Simulation summary

Sr2PdNi3Sn4 (space group P-4m2, no. 115), neutral missing Sr atom (v(Sr)), 30-atom cell, chemical potentials of the pure elements by HSE06 (remark: doubtful: it includes the strain energy of another functional's geometry) -> formation energy 3.4 eV
Sc5Rh6Ga (space group Immm), neutral Sc vacancy (site 3 of 3), 24-atom cell, from the pure elements by HSE06 (remark: doubtful: it includes the strain energy of another functional's geometry) -> formation energy 3.8 eV